Simulation summary

an O vacancy with added H near the interface of amorphous HfO2 on amorphous In2O3, 0.6 Å into the amorphous In2O3 from interface 1
functional: r2SCAN
remark: one site in one model; a metastable level in HSE06; the glass itself may hold the carrier; the passivant doesn't stay bonded at the defect; the same calculation in HSE06 missed its lab check
+2/+1 trap level above the valence band edge of amorphous In<sub>2</sub>O<sub>3</sub>: 0.85 eV